Simulation summary

At the scalar-relativistic r2SCAN level, an isolated neutral Zn–Kr atom pair (lowest electronic state found, the interaction energy over the bare nuclei's repulsion) (remark: not checked against measurements) shows a φ(r = 0.25 Å) of 0.176, a φ(r = 0.3 Å) of 0.138, a φ(r = 0.35 Å) of 0.107, a φ(r = 0.4 Å) of 0.0848, a φ(r = 0.45 Å) of 0.0686 and a φ(r = 0.5 Å) of 0.0555.
At the scalar-relativistic r2SCAN level, an isolated neutral V–I atom pair (lowest electronic state found, the interaction energy over the bare nuclei's repulsion) (remark: not checked against measurements) shows a φ(r = 0.3 Å) of 0.133, a φ(r = 0.35 Å) of 0.105, a φ(r = 0.4 Å) of 0.0846, a φ(r = 0.45 Å) of 0.0692, a φ(r = 0.5 Å) of 0.0566 and a φ(r = 0.6 Å) of 0.0371.
According to scalar-relativistic r2SCAN, an isolated neutral Fe–Hf atom pair (lowest electronic state found, the interaction energy over the bare nuclei's repulsion) (remark: not checked against measurements; lacks spin-orbit coupling, which matters here) has a φ(r = 1.6 Å) of -6.28e-07 and a φ(r = 1.8 Å) of -0.000147.
According to scalar-relativistic r2SCAN, an isolated neutral P–Ta atom pair (lowest electronic state found, the interaction energy over the bare nuclei's repulsion) (remark: not checked against measurements; lacks spin-orbit coupling, which matters here) has a φ(r = 0.9 Å) of 0.0109, a φ(r = 1 Å) of 0.00762, a φ(r = 1.1 Å) of 0.00529, a φ(r = 1.2 Å) of 0.00365, a φ(r = 1.3 Å) of 0.00247 and a φ(r = 1.4 Å) of 0.00163.
At the scalar-relativistic r2SCAN level, the Re–Re pair (neutral atoms, isolated) (lowest electronic state found, the interaction energy over the bare nuclei's repulsion) (remark: not checked against measurements) shows a φ(r = 1 Å) of 0.00341.
According to scalar-relativistic r2SCAN, an isolated neutral Cs–Hf atom pair (lowest electronic state found, the interaction energy over the bare nuclei's repulsion) (remark: not checked against measurements; lacks spin-orbit coupling, which matters here) has a φ(r = 1.2 Å) of 0.00290, a φ(r = 1.3 Å) of 0.00215, a φ(r = 1.4 Å) of 0.00159, a φ(r = 1.5 Å) of 0.00118, a φ(r = 1.6 Å) of 0.000873 and a φ(r = 1.8 Å) of 0.000465.
At the scalar-relativistic r2SCAN level, an isolated neutral Rb–Y atom pair (lowest electronic state found, the interaction energy over the bare nuclei's repulsion) (remark: not checked against measurements) shows a φ(r = 0.7 Å) of 0.0242, a φ(r = 0.8 Å) of 0.0176, a φ(r = 0.9 Å) of 0.0131, a φ(r = 1 Å) of 0.00978, a φ(r = 1.1 Å) of 0.00739 and a φ(r = 1.2 Å) of 0.00559.
According to scalar-relativistic r2SCAN, an isolated neutral Al–Xe atom pair (lowest electronic state found, the interaction energy over the bare nuclei's repulsion) (remark: not checked against measurements) has a φ(r = 0.6 Å) of 0.0469, a φ(r = 0.7 Å) of 0.0337, a φ(r = 0.8 Å) of 0.0240, a φ(r = 0.9 Å) of 0.0176, a φ(r = 1 Å) of 0.0132 and a φ(r = 1.1 Å) of 0.0103.